Calculated properties

clean NiAl(110) surface, ordered monolayer of the phosphonic acid C18H39O3P (R-PO(OH)2 → RPO3* + H2, R = octadecyl), grafting density 4.33 molecules/nm², 1 per simulation cell
functional: BEEF-vdW on rev-vdW-DF2 geometries
remark: this kind of calculation missed its lab check; such changes were mostly too negative
Φ<sub>coated</sub> − Φ<sub>uncoated</sub>: -1.92 eV

HfO<sub>2</sub> (Pca2<sub>1</sub>), hafnium-site zirconium adjacent to hafnium-site titanium, charge -1, spin 1/2, about C1 symmetry, nucleus: Zr with 7 O at 2.04 to 2.30 Å, part of the defect, 3.73 Å from the atom with the most spin
functional: DD-PBE0 on HSE06 geometries
remark: hardly checked against measurements for such a metal; the isotropic part is numerically unsure by about 3 MHz; the electron may be partly the host's own; the isotropic part lacks core polarization
isotropic hyperfine parameter a for zirconium-91: 1.61 MHz

a shorted capacitor of wurtzite Ga0.67Sc0.33N (0001) between Au(111) electrodes, 8 cation planes thick, ordered alloy with zigzag chains of the rarer cation, fcc Au strained to fit the film, abrupt single-domain model
functional: RPBE on r2SCAN+rVV10 geometries
remark: the same calculation in HSE06 missed its lab check
φ<sub>Bn</sub> at the interface where P points from the electrode into the film: 2.13 eV
electron injection barrier at the electrode to which the polarization points: 1.61 eV
hole barrier height for polarization directed away from the interface: 1.02 eV
hole barrier height for polarization directed toward the interface: 1.54 eV

Au (Fm-3m), Ca migration by the vacancy mechanism, on Au's site, paired with a vacancy of Au
functional: PBEsol on r2SCAN geometries
remark: the same calculation in r2SCAN missed its lab check on differences between solutes
E<sub>a</sub> for diffusion, equilibrium c<sub>v</sub>: 1.15 eV
activation energy for diffusion with a frozen-in vacancy concentration: 0.49 eV

anatase TiO<sub>2</sub> supercell of 16 formula units with 1 Gd and 1 Ta substituting for Ti, most stable configuration found, fully relaxed cell
functional: r2SCAN+rVV10
remark: this method missed its lab check; the rutile cell can't hold a distortion that may lower it; these methods wrongly put other TiO2 phases below rutile
E<sub>rel</sub> (rutile reference): 10.8 meV per formula unit

solid Cr(C7H5F3)(C7H5N) (C7H5F3 has SMILES FC(F)(F)c1ccccc1, C7H5N has SMILES N#Cc1ccccc1), molecular crystal, space group P21/c, Z = 4 in the primitive cell
functional: r2SCAN+rVV10//rev-vdW-DF2
remark: the same calculation in rev-vdW-DF2 missed its lab check on differences between like compounds; melting and decomposition are ignored
log10 vapour pressure (Pa) at 25 °C: -4.5
log10 vapour pressure (Pa) at 75 °C: -1.6
log10 vapour pressure (Pa) at 125 °C: 0.6
log10 vapour pressure (Pa) at 175 °C: 2.3
temperature for a sublimation pressure of 1 Torr: 441 K

ZrB<sub>2</sub> (P6/mmm), zirconium-site tin, rich limits from the elemental reference phases or the onset of spontaneous vacancy formation, neglecting secondary compound phases
functional: optB86b-vdW on r2SCAN geometries
remark: not checked against measurements; may not be converged with the cell's size
heat of solution of bulk tin at the Zr-rich limit: 6.54 eV
heat of solution of bulk tin at the B-rich limit: 3.38 eV

vacant O site near the interface of orthorhombic-phase Hf<sub>0.5</sub>Zr<sub>0.5</sub>O<sub>2</sub>(100) on amorphous SiO<sub>2</sub>, 1.8 Å into the amorphous SiO2 from interface 1, total charge 0, reaction: Si-Si + HF → Si-F + H-Si
functional: HSE06
remark: one path at one site in one model; an end point may not be fully relaxed; may include a change elsewhere in the stack; not checked against measurements
E<sub>IS</sub> − E(site⁰) − E(HF, gas): -0.23 eV
ΔE<sub>TS</sub> vs. neutral site + HF(g): 1.50 eV

Si<sub>4</sub>O<sub>5</sub>N<sub>2</sub>/Si(001) interface, Si atom (bonded to 1 O at 1.62 Å, 2 N at 1.70 to 1.78 Å and 1 Cl at 2.07 Å; bonded to the added Cl; 4.1 Å into the amorphous Si4O5N2 from the interface) at a Si dangling bond (backed by two N and one O) with added Cl (charge 0; 4.2 Å into the amorphous Si4O5N2 from the interface) in a stack
functional: r2SCAN ΔSCF on HSE06 geometries
remark: atoms' shifts narrowly missed their lab check; one small model of the interface; the frozen core made Si's shifts 12% too large in test molecules
Si 2p core-level shift (CLS) referenced to the same atom in the defect-free cell: 0.86 eV

amorphous In-Ga oxide (In:Ga = 2:1), O atom (bonded to 1 In and 2 Ga; 3.69 Å from the defect) at an O vacancy holding one H (charge +1; as H on metal; the missing O was bonded to 2 In and 1 Ga; nearest metals Ga at 1.9 Å, In at 2.3 Å, In at 2.6 Å, In at 3.2 Å and In at 3.4 Å)
functional: HSE06 on r2SCAN geometries
remark: such values missed their lab check; a learned potential made the glass
¹⁷O quadrupolar coupling constant C_Q: -3.84 MHz

cristobalite-like GeSe<sub>2</sub> (I-42d), phosphorus interstitial
functional: r2SCAN+rVV10 with HSE06 band edges
remark: a lower state may be missing; a charge may not be stable; a further charge may be stable
max. stable charge state q: 3 e

In at the Rh Σ11 (113) symmetric tilt GB with [1-10] tilt axis (fcc), solute coverage of one atom per 0.84 nm²
functional: r2SCAN
remark: not checked against measurements
surface segregation energy from a substitutional site in bulk Rh, solute at its most stable site on either fracture surface (negative if bound): -1.50 eV